First-principles data

Q: What does HISS give for Si on C's site near the interface of SiO2 on 4H-SiC(11-20) (0.5 Å into the 4H-SiC from interface 1, at a site bonded to 4 Si) (remark: one site in one model; includes a wider rearrangement of the stack; involves a charge that breaks a bond of the interface's own; the same calculation in HSE06 missed its lab check)?
A: The 0/-2 CTL referenced to the 4H-SiC VBM is 3.55 eV.